{"formula": "cubic Y2O3", "case": "Sn substituting for Y, charge -2, spin 1/2, on the Y site with 6 O at a mean 2.28 Å, about C3 symmetry, nucleus: Y with 6 O at 2.21 to 2.36 Å, 3.56 Å from the atom with the most spin, mean of 3 alike", "xc": "HSE06", "remark": "this charge is never the stable one", "spin density integrated over the atom's Voronoi cell [electrons]": 0.062, "PAW-sphere s spin population of the atom [electrons]": 0.001, "p contribution to the site's PAW-sphere spin magnetisation [electrons]": 0.010, "d-orbital spin population in the atom's PAW sphere [electrons]": 0.029, "atomic f spin population ρ_f (PAW sphere) [electrons]": 0.003}
{"formula": "GaN", "case": "defect pair of Cd substituting for Ga and Fe substituting for Ga, charge -1, spin 5/2, about Cs symmetry, nucleus: Cd with 4 N at 2.17 to 2.19 Å, part of the defect, 3.19 Å from the atom with the most spin", "xc": "PBEsol on HSE06 geometries", "spin density integrated over the atom's Voronoi cell [electrons]": 0.020}
{"formula": "diamond (C)", "case": "substitutional Ru atom, charge +1, spin 1/2, about D2d symmetry, nucleus: Ru with 12 C at 1.82 to 2.58 Å, part of the defect and with the most spin", "xc": "r²SCAN on HSE06 geometries", "remark": "not a gapped ground state in this method", "spin density integrated over the atom's Voronoi cell [electrons]": 0.436}
{"formula": "monoclinic HfO2", "sg": "P21/c", "case": "defect pair of C substituting for O and W substituting for Hf, charge -1, spin 1/2, on the O site with 4 Hf at a mean 2.20 Å, about C1 symmetry, nucleus: Hf with 7 O at 2.04 to 2.27 Å, 3.43 Å from the atom with the most spin", "xc": "r²SCAN on HSE06 geometries", "spin density integrated over the atom's Voronoi cell [electrons]": 0.004}